Compound	Space group	System	Method	Remark	Energy relative to the unstrained structure [meV atom⁻¹]
ordered Hf0.5Zr0.25Ti0.25O2	C2/m, #12	(001) in-plane biaxial strain of -2.25%, no out-of-plane cell relaxation	GGA-PBE	doubtful	20.61